Simulation summary

| compound | case | theory | remark | result |
|---|---|---|---|---|
| isolated neutral Mn–Bi atom pair | most stable electronic state found within the spin-unrestricted approach | scalar-relativistic r2SCAN | - | net number of unpaired spins at a separation of 0.35 Å 2; net number of unpaired spins at a separation of 0.4 Å 0.00; net number of unpaired spins at a separation of 0.45 Å 0.00; net number of unpaired spins at a separation of 0.5 Å 0.00; net number of unpaired spins at a separation of 0.6 Å 0.00; net number of unpaired spins at a separation of 0.7 Å 2 |
| isolated neutral Mg–Nb atom pair | most stable electronic state found within the spin-unrestricted approach | scalar-relativistic CCSD(T) | unlike r2SCAN's | net number of unpaired spins at a separation of 1.4 Å 1; net number of unpaired spins at a separation of 1.6 Å 1 |
| isolated neutral P–Ba atom pair | most stable electronic state found within the spin-unrestricted approach | scalar-relativistic r2SCAN | - | net number of unpaired spins at a separation of 0.35 Å 1; net number of unpaired spins at a separation of 0.4 Å 1; net number of unpaired spins at a separation of 0.45 Å 3; net number of unpaired spins at a separation of 0.5 Å 3; net number of unpaired spins at a separation of 0.6 Å 1; net number of unpaired spins at a separation of 0.7 Å 3 |
| isolated neutral Cl–Ca atom pair | most stable electronic state found within the spin-unrestricted approach | scalar-relativistic r2SCAN | - | net number of unpaired spins at a separation of 0.2 Å 5; net number of unpaired spins at a separation of 0.3 Å 3; net number of unpaired spins at a separation of 0.35 Å 3; net number of unpaired spins at a separation of 0.4 Å 1; net number of unpaired spins at a separation of 0.45 Å 1; net number of unpaired spins at a separation of 0.6 Å 3 |